Computed values

r²SCAN gives a Ga–vacancy defect pair (Ga(Sb)–V(Sb)) in GaSb (net charge -1 e) (remark: such values missed their lab check, which had only other elements; one k-point can split like atoms by about 0.3 eV) an initial-state Sb 3d core-level binding energy shift relative to the pristine crystal for an atom 3.7 Å from the defect center of -0.12 eV, an initial-state Ga 2p core-level binding energy shift relative to the pristine crystal for an atom 3.8 Å from the defect center of 0.43 eV, an initial-state Ga 2p core-level binding energy shift relative to the pristine crystal for an atom 4.1 Å from the defect center of 0.28 eV, an initial-state Ga 2p core-level binding energy shift relative to the pristine crystal for an atom 4.4 Å from the defect center of -0.57 eV, an initial-state Sb 3d core-level binding energy shift relative to the pristine crystal for an atom 4.8 Å from the defect center of -0.29 eV and an initial-state Sb 3d core-level binding energy shift relative to the pristine crystal for an atom 5.5 Å from the defect center of -0.14 eV.